Computed values

Task: estimate the DFT (r2SCAN) result for Mo<sub>2</sub>InB<sub>2</sub> (space group I-4m2).
Answer: density 8.25 g/cm³, cohesive energy 5.53 eV/atom and states at Fermi level 0.367 per eV per atom

Q: What does r²SCAN+rVV10 give for Ba2LaCu2Si2 (space group R-3m)?
A: The density is 4.81 g/cm³, the energy above competing phases is 32 meV/atom, the cohesive energy is 4.26 eV/atom and the states at Fermi level is 0.38 per eV per atom.

Task: estimate the DFT (r2SCAN) result for FeNi<sub>15</sub>Cu<sub>4</sub> (space group P4/n).
Answer: density 9.18 g/cm³, energy above competing phases 46 meV/atom, cohesive energy 4.48 eV/atom and states at Fermi level 0.95 per eV per atom

Task: estimate the r²SCAN+rVV10 result for Cu(N<sub>2</sub>)(AsF<sub>6</sub>) (space group P2<sub>1</sub>2<sub>1</sub>2<sub>1</sub>).
Answer: density 3.42 g/cm³, energy above competing phases 38 meV/atom and cohesive energy 3.89 eV/atom

Task: estimate the DFT (r2SCAN) result for Ni<sub>6</sub>IrCu (space group P4/nmm).
Answer: density 11.29 g/cm³, energy above competing phases 31 meV/atom, cohesive energy 4.84 eV/atom and states at Fermi level 0.96 per eV per atom

Q: What does DFT (r2SCAN) give for ScTa<sub>2</sub>N<sub>2</sub> (space group R-3m)?
A: The density is 11.63 g/cm³, the energy above competing phases is 2 meV/atom, the cohesive energy is 7.40 eV/atom and the states at Fermi level is 0.29 per eV per atom.

Q: What does DFT (r2SCAN) give for Ni5B2 (space group C2/c)?
A: The density is 8.26 g/cm³, the energy above competing phases is 0 meV/atom, the cohesive energy is 5.35 eV/atom and the states at Fermi level is 0.46 per eV per atom.

Q: What does r²SCAN+rVV10 give for TaNi<sub>5</sub>Te<sub>2</sub> (space group I4/mmm)?
A: The density is 9.29 g/cm³, the energy above competing phases is 12 meV/atom, the cohesive energy is 5.00 eV/atom and the states at Fermi level is 0.52 per eV per atom.

Q: What does DFT (r2SCAN) give for Ta<sub>2</sub>NiPt<sub>3</sub> (space group Pmm2)?
A: The density is 18.39 g/cm³, the energy above competing phases is 25 meV/atom, the cohesive energy is 6.94 eV/atom and the states at Fermi level is 0.55 per eV per atom.

Q: What does DFT (r2SCAN) give for Co<sub>2</sub>Ni<sub>3</sub>Te (space group P6<sub>3</sub>/m)?
A: The density is 8.59 g/cm³, the energy above competing phases is 96 meV/atom, the cohesive energy is 4.27 eV/atom and the states at Fermi level is 0.77 per eV per atom.

Task: estimate the r²SCAN+rVV10 result for pyrite-type CdSe2 (space group Pa-3).
Answer: density 6.14 g/cm³, energy above competing phases 18 meV/atom and cohesive energy 2.71 eV/atom

Task: estimate the DFT (r2SCAN) result for SmScO<sub>3</sub> (samarium scandium oxide) (space group Pnma).
Answer: density 6.37 g/cm³ and energy above competing phases -25 meV/atom

Task: estimate the DFT (r2SCAN) result for Ca2SnO4 (space group Pbam).
Answer: density 4.79 g/cm³, energy above competing phases -28 meV/atom and cohesive energy 5.40 eV/atom

Task: estimate the DFT (r2SCAN) result for Sr<sub>5</sub>Ir<sub>16</sub>O<sub>32</sub> (space group Cm).
Answer: density 8.74 g/cm³, energy above competing phases 195 meV/atom, cohesive energy 5.17 eV/atom and states at Fermi level 0.25 per eV per atom

Q: What does r²SCAN+rVV10 give for K<sub>10</sub>Cd<sub>5</sub>OTe<sub>9</sub> (space group C2/m)?
A: The density is 3.96 g/cm³, the energy above competing phases is 43 meV/atom and the cohesive energy is 2.68 eV/atom.

Q: What does DFT (r2SCAN) give for NaNb<sub>12</sub>C<sub>9</sub>S<sub>6</sub> (space group P-31m)?
A: The density is 5.84 g/cm³, the energy above competing phases is 2 meV/atom, the cohesive energy is 6.78 eV/atom and the states at Fermi level is 0.10 per eV per atom.

Task: estimate the r²SCAN+rVV10 result for Cs<sub>2</sub>As<sub>6</sub>Te (space group Cm).
Answer: density 3.68 g/cm³, energy above competing phases 122 meV/atom and cohesive energy 2.82 eV/atom

Task: estimate the DFT (r2SCAN) result for TlSmMo2O8 (space group P4/nnc).
Answer: density 6.03 g/cm³ and energy above competing phases -22 meV/atom

Experiment gives Y2O3 (cubic, Ia-3) a cohesive energy of 7.2726 eV per atom (0 K). Experiment gives Y2O3 (cubic, Mn2O3 type, Ia-3) a density of 5.01 g/cm³ (X-ray cell dimensions).
Task: estimate the DFT (r2SCAN) result for A-type yttrium(III) oxide.
Answer: density 5.54 g/cm³ and cohesive energy 7.16 eV/atom

Task: estimate the DFT (r2SCAN) result for LaNi<sub>4</sub>Ru (space group P-62m).
Answer: density 8.94 g/cm³, cohesive energy 4.96 eV/atom and states at Fermi level 1.007 per eV per atom

Task: estimate the r²SCAN+rVV10 result for K<sub>2</sub>Y<sub>4</sub>Sn<sub>2</sub>S<sub>11</sub> (space group P4/ncc).
Answer: density 3.28 g/cm³, energy above competing phases 21 meV/atom and cohesive energy 4.87 eV/atom

Q: What does r²SCAN+rVV10 give for LiCa<sub>2</sub>ICl<sub>4</sub> (space group P-1)?
A: The density is 2.50 g/cm³, the energy above competing phases is 53 meV/atom and the cohesive energy is 4.00 eV/atom.

Task: estimate the r²SCAN+rVV10 result for Hg<sub>2</sub>Al<sub>2</sub>Te<sub>5</sub> (space group C2).
Answer: density 6.20 g/cm³, energy above competing phases 4 meV/atom and cohesive energy 2.77 eV/atom

Task: estimate the DFT (r2SCAN) result for Na<sub>3</sub>Zr<sub>6</sub>N<sub>8</sub> (space group P-3m1).
Answer: density 5.17 g/cm³, energy above competing phases 31 meV/atom, cohesive energy 6.01 eV/atom and states at Fermi level 0.19 per eV per atom

Task: estimate the r²SCAN+rVV10 result for NdTa<sub>2</sub>O<sub>6</sub>F (space group Imma).
Answer: density 7.27 g/cm³ and energy above competing phases 80 meV/atom

Measurements on CuAu (tetra-auricupride, P4/mmm) find a density of 15.03 g/cm³.
Q: What does DFT (r2SCAN) give for tetra-auricupride (CuAu)?
A: The density is 14.89 g/cm³, the energy above competing phases is -8 meV/atom, the cohesive energy is 3.71 eV/atom and the states at Fermi level is 0.28 per eV per atom.

Q: What does r²SCAN+rVV10 give for K<sub>2</sub>Na<sub>3</sub>In<sub>4</sub>I<sub>9</sub> (space group I4/mmm)?
A: The density is 4.14 g/cm³, the energy above competing phases is 44 meV/atom and the cohesive energy is 2.66 eV/atom.

Q: What does DFT (r2SCAN) give for Hf<sub>2</sub>B<sub>3</sub>Bi (space group P-3m1)?
A: The density is 11.48 g/cm³, the energy above competing phases is 39 meV/atom, the cohesive energy is 6.40 eV/atom and the states at Fermi level is 0.21 per eV per atom.

Q: What does DFT (r2SCAN) give for CsPdRh2Te6 (space group P-31m)?
A: The density is 6.76 g/cm³, the energy above competing phases is 54 meV/atom, the cohesive energy is 3.47 eV/atom and the states at Fermi level is 0.39 per eV per atom.

Q: What does DFT (r2SCAN) give for ZnPdO<sub>3</sub> (space group R-3)?
A: The density is 6.89 g/cm³, the energy above competing phases is 27 meV/atom and the cohesive energy is 3.76 eV/atom.

Q: What does DFT (r2SCAN) give for Ti<sub>2</sub>V<sub>3</sub>CrB<sub>2</sub>C<sub>4</sub> (space group Amm2)?
A: The density is 5.51 g/cm³, the energy above competing phases is 48 meV/atom, the cohesive energy is 6.52 eV/atom and the states at Fermi level is 0.38 per eV per atom.

Task: estimate the rev-vdW-DF2 result for MgSnS<sub>3</sub> (space group Cmc2<sub>1</sub>).
Answer: density 3.41 g/cm³ and energy above competing phases 54 meV/atom